* (001)-oriented TmNiIr surface (space group Imma, no. 74): r2SCAN meta-GGA adsorption energy E<sub>ads</sub> of O at the r2SCAN level -1.69 eV, adsorption energy E<sub>ads</sub> of N at the r2SCAN level -1.20 eV, r²SCAN adsorption energy difference ΔE_N* − ΔE_O* 0.493 eV
* α-ZrSi (space group Pnma): r2SCAN meta-GGA Wulff shape elongation 1.13, flatness of the equilibrium crystal habit 1.05, percentage area of the main crystallographic form in the equilibrium habit 35 %, weighted surface energy of the Wulff shape 1.77 J/m^2, formation energy ΔE<sub>f</sub> for a 5 nm crystallite -0.726 eV/atom, sphericity of the Wulff shape 0.92
* SrCrHO<sub>2</sub> (space group P4/mmm, no. 123): r2SCAN meta-GGA cell volume per atom 11.0 Å³/atom
* Ho<sub>3</sub>ScO<sub>6</sub> (space group R-3, no. 148): a calculation of effective masses (r2SCAN on HSE06's structure, without spin-orbit coupling) energy separation between the VBM and the opposite-spin valence band edge 0.00 eV
* Ta<sub>5</sub>Se<sub>2</sub> (space group I4/mmm, no. 139): vdW-DF3-opt2 net magnetization 0.00 Bohr magnetons per atom
* Mg<sub>2</sub>TeO<sub>5</sub> (space group C2/c, no. 15): r2SCAN meta-GGA crystallographic density D<sub>x</sub> 4.83 g/cc, energy above the convex hull of competing phases 11 meV per atom, E<sub>coh</sub> 4.61 eV/atom
* As<sub>2</sub>SeS<sub>2</sub> (space group P2<sub>1</sub>/c, no. 14): the single-layer tool (HSE06, on r2SCAN+D4's structure) E<sub>g</sub> (HSE06, freestanding monolayer) 2.94 eV
* InIr2O6 (space group P21/m): SCAN crystallographic density D<sub>x</sub> 9.63 g/cc
* MgPt2Si (space group Cmcm): r2SCAN meta-GGA net magnetization 0.00 Bohr magnetons per atom
* (111)-oriented TaWB surface (space group Cmcm, no. 63): r2SCAN meta-GGA (remark: on (111), next to Ta) dissociation barrier of adsorbed H<sub>2</sub>O (r2SCAN) 0.56 eV, transition-state (TS) energy for H<sub>2</sub>O splitting at the r2SCAN level -0.444 eV
* (110)-oriented Nd<sub>3</sub>Ni<sub>2</sub>Sn<sub>7</sub> surface (space group Cmmm, no. 65), no spin: r2SCAN meta-GGA surface energy per unit area 0.79 J/m^2
* Sc4HfN5 (space group Immm), interstitial O: DFT-LDA E<sub>bind</sub> (single O interstitial) -0.09 eV, excess volume of the cell with one added O atom over the pristine cell 12.2 Å^3, change in total magnetization of the cell upon insertion of one O atom 0.00 μ_B
* Si2BAs (space group I-42d), interstitial Mg: the study of a defect (r2SCAN, against HSE06's band edges) defect formation energy (DFE) with E<sub>F</sub> at the center of the band gap, under defect-favoring growth conditions 3.42 eV, energy to form the interstitial from its elemental reservoir at a mid-gap Fermi level 2.23 eV
* C11b tungsten silicide, carbon interstitial: DFT (PBEsol) E<sub>bind</sub> (single C interstitial) -4.39 eV, excess volume of the cell with one added C atom over the pristine cell 9.2 Å^3, change in total magnetization of the cell upon insertion of one C atom 0.00 μ_B
* Na<sub>6</sub>Zn<sub>4</sub>O<sub>6</sub>(O<sub>2</sub>) (space group P-1, no. 2): r2SCAN+rVV10 bulk modulus B<sub>0</sub> 70 GPa
* Ba<sub>2</sub>HfO<sub>4</sub> (space group I4/mmm, no. 139): a fit to the RPA's screening (on r2SCAN's bands) reciprocal screening length 1.40 Å⁻¹
* NdCoH<sub>6</sub> (space group R-3m, no. 166): r2SCAN+rVV10 (remark: 4f moments left out) net magnetization 0.00 Bohr magnetons per atom
* WSb2O6 (space group P-1): r2SCAN meta-GGA E<sub>form</sub> -1.83 eV/atom
* Ag<sub>16</sub>AuSn<sub>7</sub>Se<sub>16</sub>S<sub>8</sub> (space group Pm, no. 6): r2SCAN+rVV10 E<sub>form</sub> -0.22 eV/atom
* Cu3PSe3S (space group Cm), (110) surface: band alignment (HSE06, as a correction to r2SCAN+rVV10) band-edge margin for hydrogen production at pH 7 with the HSE06 hybrid functional 0.10 eV, depth of the valence band edge below the water oxidation level at pH 7 with the HSE06 hybrid functional -0.20 eV, HSE06 limiting driving force for water splitting at pH 7 on the most stable surface -0.20 eV
* Ruddlesden–Popper Sr<sub>3</sub>Zr<sub>2</sub>O<sub>7</sub> (space group Cmc2<sub>1</sub>, no. 36): HSE06 hybrid DFT calculated E<sub>gap</sub> 5.35 eV
* NiFe2O4 (space group P4122): r2SCAN+rVV10 calculated E<sub>gap</sub> 1.06 eV
* CsV<sub>2</sub>Br<sub>6</sub> (space group P-31m, no. 162): HSE06 hybrid DFT calculated E<sub>g</sub> (direct) 1.14 eV
* (0001)-oriented L11 PtCu surface (space group R-3m, no. 166): RPBE DFT-RPBE adsorption energy E<sub>ad</sub> of molecularly adsorbed O<sub>2</sub> -0.62 eV